DFT results

At the DD-RSH-CAM level, Ag on Mo's site in 2H-MoTe2 (P63/mmc) (remark: this charge state isn't settled) shows a r_min(Ag–Te), charge state q = +1 of 2.76 Å, an off-centre displacement of the Ag atom at charge +1 of 0.01 Å, a r_min(Ag–Te), charge state q = 0 of 2.69 Å, an off-centre displacement of the Ag atom at charge 0 of 0.53 Å, a r_min(Ag–Te), charge state q = -1 of 2.67 Å and an off-centre displacement of the Ag atom at charge -1 of 0.55 Å.